DFT results

Crystal & Space group & System & Theory & Remark & Result \\
\hline
SiO$_{2}$/relaxed Si$_{0.25}$Ge$_{0.75}$(001) & - & O atom (bonded to 2 Si at 1.61 to 1.68 Å with an angle of 119°; 3.1 Å from the defect's centre; 0.4 Å into the amorphous SiO2 from the interface) at a Ge dangling bond (backed by two Si and one Ge) (charge -1; 0.9 Å into the Si0.25Ge0.75 from the interface) in a stack & HSE06 ΔSCF & atoms' shifts narrowly missed their lab check; one small model of the interface; the alloy is an ordered stand-in & O 1s binding energy shift relative to the average inside the defect-free amorphous SiO$_{2}$ -1.91 eV \\
SiO$_{2}$/Si(110) & - & O atom (bonded to 1 P at 1.59 Å and 1 Si at 1.60 Å with an angle of 166°; bonded to the added P; 4.0 Å into the amorphous SiO2 from the interface) at a Si dangling bond (backed by three O) with P in place of the Si (charge 0; 4.3 Å into the amorphous SiO2 from the interface) in a stack & HSE06 ΔSCF & atoms' shifts narrowly missed their lab check; one small model of the interface & O 1s binding energy shift relative to the average inside the defect-free amorphous SiO$_{2}$ -0.23 eV \\
amorphous InGaZnO_x (In/Ga/Zn molar ratio 5/1/6) & - & O atom (neighbours Ga at 1.88 Å (which has 4 O), Ga at 1.88 Å (4 O), In at 2.37 Å (5 O), In at 2.48 Å (6 O); 2.46 Å from the defect) at interstitial H (charge -1; as H on metal; nearest metals In at 1.8 Å, Ga at 2.2 Å, Zn at 2.6 Å, Zn at 2.7 Å and Ga at 2.9 Å) & LAK ΔSCF on r²SCAN geometries & not checked against measurements; a learned potential made the glass; usually not the lowest form at this charge; without the cell's charged background, about 0.2 eV higher per unit of positive charge & O 1s core-level shift (CLS) from the mean O binding energy in the pristine film 0.71 eV \\
amorphous SiO2 between Ru(0001) electrodes with 1.1 more O per nm² & - & O atom (bonded to 1 Si at 1.66 Å, 1 Al at 1.88 Å and 1 Ru at 2.20 Å; bonded to the added Al; 1.6 Å into the amorphous SiO2 from the electrode's outer plane) at Al on Ru's site (in the electrode's outer plane) in a stack & r²SCAN ΔSCF & atoms' shifts narrowly missed their lab check; one small model of the interface & O 1s binding energy shift with respect to the same atom without the defect 0.38 eV \\
indium gallium oxide (amorphous, 3 In per 1 Ga) & - & O atom (of a hydroxyl; neighbours Ga at 2.05 Å (which has 5 O), In at 2.20 Å (6 O), In at 2.47 Å (5 O); H at 1.000 Å; 1.0 Å from the defect) at interstitial H (charge +1; as a hydroxyl; nearest metals Ga at 2.4 Å, In at 2.6 Å, In at 2.7 Å, In at 2.9 Å and In at 3.1 Å) & HSE06 ΔSCF on r²SCAN geometries & a learned potential made the glass; without the cell's charged background, about 0.2 eV higher per unit of positive charge & O 1s core-level shift (CLS) from the mean O binding energy in the pristine film 1.20 eV \\
amorphous Ga-Zn oxide (Ga:Zn = 1:2) & - & O atom (neighbours Zn at 1.89 Å (which has 4 O), Zn at 1.98 Å (4 O), Zn at 2.04 Å (3 O), Zn at 2.14 Å (4 O); 2.98 Å from the defect) at interstitial H (charge -1; as H on metal; nearest metals Zn at 1.6 Å, Zn at 1.8 Å, Ga at 3.2 Å, Ga at 3.4 Å and Zn at 3.5 Å) & r²SCAN ΔSCF & not checked against measurements; a learned potential made the glass; usually not the lowest form at this charge; includes a lasting rearrangement of the glass; without the cell's charged background, about 0.2 eV higher per unit of positive charge & O 1s core-level shift (CLS) from the mean O binding energy in the pristine film -0.33 eV \\
amorphous Al$_{2}$O$_{3}$ film on amorphous InGaZn$_{4}$O$_{7}$ & - & O atom (bonded to 3 Al at 1.92 to 2.09 Å and 1 In at 2.04 Å; bonded to the added In; 1.9 Å into the amorphous Al2O3 from the interface) at In on Al's site (charge 0; 2.1 Å into the amorphous Al2O3 from the interface) in a stack & r²SCAN ΔSCF on HSE06 geometries & atoms' shifts narrowly missed their lab check; one small model of the interface & O 1s binding energy shift with respect to the same atom without the defect -0.13 eV \\
HfSiO4 & I41/amd & Ti on Hf's site next to interstitial H, charge +1, atom: O with 1 H at 0.99 Å, 1 Si at 1.71 Å, 1 Ti at 2.30 Å and 1 Hf at 2.46 Å, 1.0 Å from the defect & HSE06 ΔSCF on r²SCAN geometries & such values missed their lab check & O 1s binding energy shift with respect to the pristine bulk 2.64 eV \\
amorphous InGaZnO_x (In/Ga/Zn molar ratio 2/1/3) & - & O atom (of a hydroxyl; neighbours Zn at 1.98 Å (which has 4 O), In at 2.17 Å (6 O), Zn at 2.19 Å (5 O); H at 1.013 Å; 1.01 Å from the defect) at interstitial H (charge +1; as a hydroxyl; nearest metals Zn at 2.4 Å, Zn at 2.5 Å, In at 2.5 Å, Ga at 2.7 Å and In at 2.7 Å) & HSE06 ΔSCF on r²SCAN geometries & a learned potential made the glass; includes a lasting rearrangement of the glass; without the cell's charged background, about 0.2 eV higher per unit of positive charge & O 1s core-level shift (CLS) from the mean O binding energy in the pristine film 0.74 eV \\
amorphous Al$_{2}$O$_{3}$ film on amorphous SiO$_{2}$ & - & O atom (bonded to 1 Si at 1.60 Å and 1 Al at 1.74 Å with an angle of 134°; 2.5 Å from the defect's centre; 1.2 Å into the amorphous SiO2 from the interface) at an O vacancy with added H (charge +1; 1.1 Å into the amorphous Al2O3 from the interface) in a stack & r²SCAN ΔSCF on HSE06 geometries & atoms' shifts narrowly missed their lab check; one small model of the interface & O 1s binding energy shift with respect to the same atom without the defect 0.72 eV \\
amorphous In-Ga-Zn oxide (In:Ga:Zn = 3:2:1) & - & O atom (of those within 4 Å) whose 1s level changes most at an O vacancy (charge +2) & r²SCAN ΔSCF & not checked against measurements; a learned potential made the glass; without the cell's charged background, about 0.2 eV higher per unit of positive charge; some sites aren't minima in HSE06; some sites include a lasting rearrangement of the glass & ΔBE(O 1s) vs. the defect-free film's O mean, avg. of the 4 sites bonded to 3 In + 1 Ga 0.37 eV; average O 1s binding energy shift of the 3 O atoms coordinated by 4 In, with respect to the O average in the defect-free film 0.09 eV; ΔBE(O 1s) vs. the defect-free film's O mean, avg. of the 3 sites bonded to 1 In + 2 Ga 0.76 eV; mean shift in O 1s core-electron binding energy (ΔCEBE) across the 5 sites whose first coordination shell is 1 In, 1 Ga and 1 Zn, measured from the O average in the defect-free film 0.29 eV; mean shift in O 1s core-electron binding energy (ΔCEBE) across the 3 sites whose first coordination shell is 1 In, 1 Ga and 2 Zn, measured from the O average in the defect-free film 0.60 eV \\
amorphous ZrO$_{2}$ film on amorphous Al$_{2}$O$_{3}$ & - & O atom (bonded to 3 Al at 1.77 to 1.84 Å; 2.6 Å from the defect's centre; 3.8 Å into the amorphous Al2O3 from the other interface) at an O vacancy (charge +2; 5.2 Å into the amorphous Al2O3 from the interface) in a stack & PBEsol ΔSCF on HSE06 geometries & atoms' shifts narrowly missed their lab check; one small model of the interface; includes a wider rearrangement of the stack & O 1s binding energy shift with respect to the same atom without the defect 0.53 eV; O 1s binding-energy shift excluding final-state screening, vs. the same atom with no defect 0.52 eV; core-hole screening contribution to the O 1s shift with respect to the same atom in the absence of the defect 0.01 eV \\